With r²SCAN+rVV10 on rescaled r²SCAN geometries, we obtain for a C interstitial (C_i) in TaB2 (P6/mmm, hexagonal) (CH4 and H2 partial pressures of 1 bar each, compound formation neglected) (remark: not checked against measurements; the real crystal is probably full of vacancies, unlike this ideal one) a log₁₀ solubility of C (C/host atomic ratio) at 100 °C of -83.1, a log₁₀ solubility of C (C/host atomic ratio) at 400 °C of -43.7 and a log₁₀ solubility of C (C/host atomic ratio) at 800 °C of -25.2.